First-principles data

When Zr2B (R-3m, no. 166) is calculated with r2SCAN, the root-mean-square Fermi velocity is 4.09 10⁵ m/s, the plasma frequency along a is 4.15 eV, the plasma frequency along b is 4.15 eV and the plasma frequency along c is 2.46 eV.
When Ti3TaC4 (Pm-3m, no. 221) is calculated with r2SCAN, the root-mean-square Fermi velocity is 7.15 10⁵ m/s, the plasma frequency along a is 5.21 eV, the plasma frequency along b is 5.21 eV and the plasma frequency along c is 5.21 eV.
We ran r2SCAN on Hf3NbC4 (R-3m, no. 166) and found that its root-mean-square Fermi velocity is 6.00 10⁵ m/s, its plasma frequency along a is 4.40 eV, its plasma frequency along b is 4.40 eV and its plasma frequency along c is 3.89 eV.
When oP10-iron tetraboride is calculated with r2SCAN, the root-mean-square Fermi velocity is 2.83 10⁵ m/s, the plasma frequency along a is 3.00 eV, the plasma frequency along b is 3.24 eV and the plasma frequency along c is 2.37 eV.
When SrPt2 (Fd-3m, no. 227) is calculated with r2SCAN, the root-mean-square Fermi velocity is 4.66 10⁵ m/s, the plasma frequency along a is 4.44 eV, the plasma frequency along b is 4.44 eV and the plasma frequency along c is 4.44 eV.
We ran r2SCAN on Sc2Pd3Ga (P-3m1, no. 164) and found that its root-mean-square Fermi velocity is 4.55 10⁵ m/s, its plasma frequency along a is 4.12 eV, its plasma frequency along b is 4.12 eV and its plasma frequency along c is 4.55 eV.
We ran r2SCAN on PdAg2S (Cmcm, no. 63) and found that its root-mean-square Fermi velocity is 5.56 10⁵ m/s, its plasma frequency along a is 1.20 eV, its plasma frequency along b is 1.68 eV and its plasma frequency along c is 3.10 eV.
We ran r2SCAN on Ti2InN (P63/mmc, no. 194) and found that its root-mean-square Fermi velocity is 3.35 10⁵ m/s, its plasma frequency along a is 3.38 eV, its plasma frequency along b is 3.38 eV and its plasma frequency along c is 3.22 eV.
When YRh2Si (Fm-3m) is calculated with r2SCAN, the root-mean-square Fermi velocity is 4.66 10⁵ m/s, the plasma frequency along a is 4.17 eV, the plasma frequency along b is 4.17 eV and the plasma frequency along c is 4.17 eV.
When Na3Ba2Si2 (Cmmm, no. 65) is calculated with r2SCAN, the root-mean-square Fermi velocity is 5.47 10⁵ m/s, the plasma frequency along a is 4.28 eV, the plasma frequency along b is 1.50 eV and the plasma frequency along c is 3.46 eV.
When Sc2PdGe (P21/m) is calculated with r2SCAN, the root-mean-square Fermi velocity is 3.73 10⁵ m/s, the plasma frequency along a is 1.25 eV, the plasma frequency along b is 1.13 eV and the plasma frequency along c is 2.72 eV.
When ScHf (Pmma, no. 51) is calculated with r2SCAN, the root-mean-square Fermi velocity is 2.54 10⁵ m/s, the plasma frequency along a is 3.07 eV, the plasma frequency along b is 3.15 eV and the plasma frequency along c is 2.91 eV.
We ran r2SCAN on Nb5Ga3 (I4/mcm, no. 140) and found that its root-mean-square Fermi velocity is 3.04 10⁵ m/s, its plasma frequency along a is 2.00 eV, its plasma frequency along b is 2.00 eV and its plasma frequency along c is 3.75 eV.
When Nb2B3 (Cmcm, no. 63) is calculated with r2SCAN, the root-mean-square Fermi velocity is 6.61 10⁵ m/s, the plasma frequency along a is 5.55 eV, the plasma frequency along b is 4.71 eV and the plasma frequency along c is 6.29 eV.
When Sc3SiN (Cmcm, no. 63) is calculated with r2SCAN, the root-mean-square Fermi velocity is 3.57 10⁵ m/s, the plasma frequency along a is 5.19 eV, the plasma frequency along b is 2.23 eV and the plasma frequency along c is 1.84 eV.
We ran r2SCAN on SrPtIn (Pnma, no. 62) and found that its root-mean-square Fermi velocity is 5.48 10⁵ m/s, its plasma frequency along a is 3.45 eV, its plasma frequency along b is 4.69 eV and its plasma frequency along c is 3.40 eV.